Computed values

crystal & space group & case & method & remark & result \\
\hline
electron-induced heterolytic dissociation MnCl(CO)4 → MnCl(CO)3⁻ + CO⁺ in the gas phase & - & - & PBE0-D3(BJ)//ωB97X-D3(BJ) & not checked against measurements; the double hybrid and the other functionals disagree & thermochemical threshold energy at 0 K 12.87 eV \\
gas-phase reaction AgMe → Ag + Me & - & - & a collision-limit estimate on ωB97M(2)//PBE0-D3(BJ) & not checked against measurements & log10 of an upper bound on the high-pressure rate constant in s⁻¹ (200 °C) -4.3; log10 of an upper bound on the high-pressure rate constant in s⁻¹ (300 °C) -0.8; log10 of an upper bound on the high-pressure rate constant in s⁻¹ (400 °C) 1.7 \\
Si (silicon) & Fd-3m & periodically ordered alloy containing 1 Ge_Si per 8 Si lattice sites, neutral Si7Ge supercell, space group P-43m, uniaxial tension along [111], all other stress components relaxed & r²SCAN & - & strain energy (at 1% tensile strain) 1.2 meV/atom; strain energy (at 2.5% tensile strain) 7.3 meV/atom; strain energy (at 5% tensile strain) 28.6 meV/atom; strain energy (at 7.5% tensile strain) 62.1 meV/atom; strain energy (at 10% tensile strain) 106.4 meV/atom; strain energy (at 12.5% tensile strain) 159.3 meV/atom \\
the gas-phase dissociative electron attachment e⁻ + RhOBr2 → RhOBr + Br⁻ & - & - & CCSD(T)//ωB97X-D3(BJ) & not checked against measurements; some of this molecule's thresholds have a large triples correction & thermochemical threshold energy at 0 K -0.80 eV \\